DFT results

Within HSE06, substitutional S on the O site (S<sub>O</sub>) in monoclinic hafnia (charge +3, spin 1/2, on the O site with 3 Hf at a mean 2.08 Å, about C1 symmetry, nucleus: O with 4 Hf at 2.10 to 2.26 Å, 2.89 Å from the atom with the most spin) (remark: this charge is never the stable one) is found to have an isotropic ¹⁷O hyperfine coupling a of -5.14 MHz, an axial ¹⁷O hyperfine coupling b (A∥ = a + 2b) of -2.34 MHz, a quadrupole coupling eQVzz/h of ¹⁷O of -0.99 MHz, a field-gradient asymmetry η of 0.09, a net spin on the atom (in its Voronoi cell) of 0.015 electrons and a net s spin on the atom (in its PAW sphere) of 0.001 electrons.
A N–Mg defect pair (N<sub>O</sub>–Mg<sub>Si</sub>) in low quartz (silica) (charge +1, spin 1, about C1 symmetry, nucleus: O with 1 N at 1.25 Å and 1 Si at 1.83 Å, 1.25 Å from the atom with the most spin) was studied in r²SCAN on HSE06 geometries (remark: in a test radical the isotropic part was over 25% off the all-electron value), where its isotropic ¹⁷O hyperfine coupling a equals -38.5 MHz and its axial ¹⁷O hyperfine coupling b (A∥ = a + 2b) equals 22.0 MHz.
Within HSE06, a vacancy–C defect pair (v<sub>Al</sub>–C<sub>Al</sub>) in alpha-aluminum oxide (R-3c, rhombohedral) (charge +3, spin 5/2, about C1 symmetry, nucleus: O with 4 Al at 1.86 to 2.08 Å, 2.43 Å from the atom with the most spin) is found to have an isotropic ¹⁷O hyperfine coupling a of -4.99 MHz, an axial ¹⁷O hyperfine coupling b (A∥ = a + 2b) of -5.80 MHz, a quadrupole coupling eQVzz/h of ¹⁷O of -1.33 MHz, a field-gradient asymmetry η of 0.66, a net spin on the atom (in its Voronoi cell) of 0.169 electrons and a net s spin on the atom (in its PAW sphere) of 0.004 electrons.
Within HSE06, an interstitial N atom (N<sub>i</sub>) in HfZrO<sub>4</sub> (HZO) (Pc, monoclinic) (polar orthorhombic phase, Hf and Zr in alternate (001) planes, charge 0, spin 1/2, about C1 symmetry, nucleus: O with 2 Zr at 2.01 to 2.22 Å and 1 Hf at 2.14 Å, 2.53 Å from the atom with the most spin) is found to have an isotropic ¹⁷O hyperfine coupling a of -9.92 MHz, an axial ¹⁷O hyperfine coupling b (A∥ = a + 2b) of -4.87 MHz, a net spin on the atom (in its Voronoi cell) of 0.028 electrons, a net s spin on the atom (in its PAW sphere) of 0.001 electrons and a net p spin on the atom (in its PAW sphere) of 0.022 electrons.
Within DD-PBE0 on HSE06 geometries, an O–Sn defect pair (O<sub>i</sub>–Sn<sub>Ga</sub>) in InGaZnO<sub>4</sub> (IGZO) (P2/m, monoclinic) (Ga and Zn ordered in rows, charge 0, spin 1/2, about C1 symmetry, nucleus: O with 1 Ga at 1.96 Å and 3 In at 2.14 to 2.32 Å, 2.38 Å from the atom with the most spin) (remark: this charge is never the stable one) is found to have an isotropic ¹⁷O hyperfine coupling a of -30.9 MHz, an axial ¹⁷O hyperfine coupling b (A∥ = a + 2b) of -15.6 MHz, a quadrupole coupling eQVzz/h of ¹⁷O of -1.47 MHz and a net spin on the atom (in its Voronoi cell) of 0.089 electrons.
N on O's site in wurtzite ZnO (P63mc) (charge 0, spin 1/2, about Cs symmetry, nucleus: O with 4 Zn at 1.97 to 1.99 Å, 3.16 Å from the atom with the most spin, mean of 2 alike) was studied in DD-PBE0 on HSE06 geometries (remark: its structure isn't quite that of the measured centre), where its isotropic ¹⁷O hyperfine coupling a equals -7.62 MHz, its axial ¹⁷O hyperfine coupling b (A∥ = a + 2b) equals -5.04 MHz, its quadrupole coupling eQVzz/h of ¹⁷O equals -0.31 MHz and its net spin on the atom (in its Voronoi cell) equals 0.028 electrons.
An oxygen divacancy (v<sub>O</sub>–v<sub>O</sub>) in hexagonal germania (charge +1, spin 1/2, about C1 symmetry, nucleus: O with 2 Ge at 1.73 to 1.78 Å, 1.78 Å from the atom with the most spin, the higher in isotropic coupling's size of 2 such) was studied in r²SCAN on HSE06 geometries (remark: this charge is never the stable one; in a test radical the isotropic part was over 25% off the all-electron value), where its isotropic ¹⁷O hyperfine coupling a equals -74.2 MHz and its axial ¹⁷O hyperfine coupling b (A∥ = a + 2b) equals -8.58 MHz.
Substitutional Na on the In site (Na<sub>In</sub>) in bixbyite indium(III) oxide (Ia-3, cubic) (charge -1, spin 1/2, on the In site with 6 O at a mean 2.18 Å, about C1 symmetry, nucleus: O with 3 In at 2.16 to 2.40 Å and 1 Na at 2.48 Å, with the most spin) was studied in PBEsol on HSE06 geometries (remark: this charge is never the stable one), where its isotropic ¹⁷O hyperfine coupling a equals -18.9 MHz, its axial ¹⁷O hyperfine coupling b (A∥ = a + 2b) equals -79.1 MHz, its quadrupole coupling eQVzz/h of ¹⁷O equals -7.96 MHz and its net spin on the atom (in its Voronoi cell) equals 0.544 electrons.
Within DD-PBE0 on HSE06 geometries, a H–H defect pair (H<sub>i</sub>–H<sub>i</sub>) in baddeleyite (zirconium dioxide) (charge +1, spin 1/2, about C1 symmetry, nucleus: O with 4 Zr at 2.14 to 2.29 Å, 2.14 Å from the atom with the most spin) (remark: this charge is never the stable one) is found to have an isotropic ¹⁷O hyperfine coupling a of 1.23 MHz, an axial ¹⁷O hyperfine coupling b (A∥ = a + 2b) of -6.29 MHz, a quadrupole coupling eQVzz/h of ¹⁷O of -0.38 MHz and a net spin on the atom (in its Voronoi cell) of 0.072 electrons.
A missing Ti atom (v<sub>Ti</sub>) in tetragonal STO (I4/mcm, tetragonal) (charge -3, spin 1/2, about C1 symmetry, nucleus: O with 1 Ti at 1.94 Å and 4 Sr at 2.44 to 3.05 Å, with the most spin) was studied in PBEsol on HSE06 geometries (remark: this charge is never the stable one; some of the distortion may be the host's own), where its isotropic ¹⁷O hyperfine coupling a equals -17.7 MHz, its axial ¹⁷O hyperfine coupling b (A∥ = a + 2b) equals -83.7 MHz, its quadrupole coupling eQVzz/h of ¹⁷O equals -9.42 MHz and its net spin on the atom (in its Voronoi cell) equals 0.567 electrons.
An oxygen–gallium divacancy (v<sub>O</sub>–v<sub>Ga</sub>) in β-gallium(III) oxide (C2/m, monoclinic) (charge 0, spin 1/2, on the Ga site with 4 O at a mean 1.84 Å and the O site with 3 Ga at a mean 1.91 Å, about Cs symmetry, nucleus: O with 4 Ga at 1.89 to 2.14 Å, 2.71 Å from the atom with the most spin, mean of 2 alike) was studied in DD-PBE0 on HSE06 geometries, where its isotropic ¹⁷O hyperfine coupling a equals -5.41 MHz, its axial ¹⁷O hyperfine coupling b (A∥ = a + 2b) equals -4.10 MHz, its quadrupole coupling eQVzz/h of ¹⁷O equals -2.14 MHz and its net spin on the atom (in its Voronoi cell) equals 0.021 electrons.
Al on Ti's site in anatase TiO2 (I41/amd) (charge 0, spin 1/2, about Cs symmetry, nucleus: O with 3 Ti at 1.92 to 2.00 Å, 2.72 Å from the atom with the most spin, mean of 2 alike) was studied in r²SCAN on HSE06 geometries (remark: a lower, rearranged state exists; in a test radical the isotropic part was over 25% off the all-electron value), where its isotropic ¹⁷O hyperfine coupling a equals -10.7 MHz and its axial ¹⁷O hyperfine coupling b (A∥ = a + 2b) equals -7.90 MHz.